Computed values

[r²SCAN+U] Cu3(AsO4)2 (space group P-1): B_0 = 75 GPa
[HSE06 fit to orders, Monte Carlo] gadolinium copper chromium sulfide GdCuCr4S8 (space group F-43m, no. 216): Curie temperature T_C from exchange parameters fitted to HSE06 energies of magnetic configurations = 133 K
[r2SCAN] strontium chromium silicide SrCr3Si (space group Pmma, no. 51): largest atomic magnetic moment = 2.90 Bohr magnetons, μ_0M = 0.00 T, absolute spin polarisation at the Fermi level = 0.00 %
[r²SCAN+U+rVV10] NiW2O7 (space group Pnna): D_calc = 7.95 g/cm3, formation energy with respect to competing phases = 69 meV/atom
[r2SCAN] nickel aluminum germanide NiAl3Ge3 (space group P-3m1, no. 164): average volume per atom = 19 A^3/atom
[r2SCAN] intermetallic CoAg6Sn (space group R-3m, no. 166): net spin moment = 0.0 μB/atom
[PBEsol] hafnium vanadium carbide Hf3V2C2 (space group I4/mmm, no. 139): largest atomic magnetic moment = 0.94 Bohr magnetons, μ_0M = 0.00 T, absolute spin polarisation at the Fermi level = 0.00 %, E(lowest non-FM order) − E(FM) = -51 meV per magnetic atom
[r2SCAN] Ca3CSe (space group P-3m1, no. 164): average volume per atom = 29 A^3/atom
[r2SCAN] niobium rhodium boride Nb2Rh2B3 (space group C2/m, no. 12): average volume per atom = 11 A^3/atom
[r2SCAN] intermetallic Co7NiPt2 (space group P4/mmm, no. 123): largest atomic magnetic moment = 2.15 Bohr magnetons, μ_0M = 1.50 T, absolute spin polarisation at the Fermi level = 72 %, E(lowest non-FM order) − E(FM) = 22 meV per magnetic atom
[HSE06] MgZn2Se3 (space group Cmc21): calculated min. direct gap = 2.88 eV
[r²SCAN+rVV10] Hf2TeO6 (space group P2_1/c, no. 14): D_calc = 8.61 g/cm3, formation energy with respect to competing phases = 25 meV/atom, cohesive energy E_c = 6.60 eV atom⁻¹